Computed values

Compound & Symmetry & Case & Theory & Remark & Result & observed \\
\hline
HFeS$_2$ & Cmcm, no. 63 & - & DFT (LDA) & doubtful & electronic DOS in a window of about ±0.2 eV centered on the Fermi energy 0.731 states/eV per atom & - \\
CuAuHf$_2$Si$_4$ & P-4m2, no. 115 & +1.6% biaxial strain in (110), no Poisson relaxation & DFT-PBEsol & - & electronic DOS in a window of about ±0.2 eV centered on the Fermi energy 0.395 states/eV per atom; mean in-plane stress (negative in compression) 5.113 GPa & - \\
AlTi & P-6m2, no. 187 & under 12 GPa pressure & DFT-PBE & - & electronic DOS in a window of about ±0.2 eV centered on the Fermi energy 1.126 states/eV per atom; mean Fermi speed 3.162 10⁵ m/s & - \\
Zn$_2$Mg & Fd-3m, no. 227 & in the unit cell of MgCu$_2$ & DFT-PBE & - & electronic DOS in a window of about ±0.2 eV centered on the Fermi energy 0.182 states/eV per atom & - \\
corundum-type Ti$_2$O$_3$ & - & - & DFT-PBE & doubtful & electronic DOS in a window of about ±0.2 eV centered on the Fermi energy 0.431 states/eV per atom & - \\
SnMnN$_2$ & P3m1, no. 156 & under biaxial strain of +1.5% in the (0001) plane & DFT (LDA) & - & electronic DOS in a window of about ±0.2 eV centered on the Fermi energy 0.491 states/eV per atom; spin polarization near E$_F$ -16.70 %; highest spin moment of any atom 2.266 μ_B & - \\
SnZrSe$_4$ & C2/m, no. 12 & ε_[001] = +2%, uniaxial & PBE+D3(BJ) & - & electronic DOS in a window of about ±0.2 eV centered on the Fermi energy 0.260 states/eV per atom; strain energy per atom 2.303 meV/atom; axial stress under uniaxial loading (tensile positive) 1.430 GPa & - \\
Pb$_2$Co$_3$ & R-3m, no. 166 & - & DFT-PBEsol & - & electronic DOS in a window of about ±0.2 eV centered on the Fermi energy 1.347 states/eV per atom; spin polarization near E$_F$ -59.05 %; highest spin moment of any atom 1.266 μ_B & - \\
LuVMo2 & P2/m & - & DFT-PBE & - & electronic DOS in a window of about ±0.2 eV centered on the Fermi energy 1.035 states/eV per atom; mean Fermi speed 3.376 10⁵ m/s & - \\
Ta2VC3 & Immm & - & revPBE & - & electronic DOS in a window of about ±0.2 eV centered on the Fermi energy 0.424 states/eV per atom & - \\
cubic PrO$_2$ & - & - & DFT (LDA) & - & electronic DOS in a window of about ±0.2 eV centered on the Fermi energy 2.757 states/eV per atom; mean Fermi speed 0.404 10⁵ m/s; spin polarization near E$_F$ 100 %; highest spin moment of any atom 1.130 μ_B & ordered moment = 0.6 μB (for Pr, low temperature, approximate value) \\
FeCo & Cmmm, no. 65 & ε_[001] = +0.5%, uniaxial & DFT-PBEsol & doubtful & electronic DOS in a window of about ±0.2 eV centered on the Fermi energy 0.908 states/eV per atom; mean Fermi speed 3.452 10⁵ m/s; highest spin moment of any atom 2.519 μ_B; strain energy per atom 0.148 meV/atom & unstrained Fe0.5Co0.5 (B2, Pm-3m): ordered moment = 3 μB (for Fe, ordered alloy, approximate value, polarised neutron diffraction) \\
CsCl-type AgSc & - & - & DFT (LDA) & - & electronic DOS in a window of about ±0.2 eV centered on the Fermi energy 0.856 states/eV per atom; mean Fermi speed 4.339 10⁵ m/s; G$_{Hill}$ 35.27 GPa; Hill-averaged Young's modulus 94.91 GPa; c$_{11}$ 129.6 GPa; c$_{12}$ 88.88 GPa & - \\
CuInF4 & Cmmm & - & PW91 & doubtful & electronic DOS in a window of about ±0.2 eV centered on the Fermi energy 0.252 states/eV per atom & - \\
CoBa$_2$HgO$_4$ & P4/mmm, no. 123 & - & DFT-PBE & - & electronic DOS in a window of about ±0.2 eV centered on the Fermi energy 0.367 states/eV per atom; spin polarization near E$_F$ -49.57 %; highest spin moment of any atom 1.591 μ_B & - \\
Janus PtSSe & - & under biaxial strain of +1.6% in the (0001) plane & PBE+D3(BJ) & doubtful & electronic DOS in a window of about ±0.2 eV centered on the Fermi energy 0.156 states/eV per atom & - \\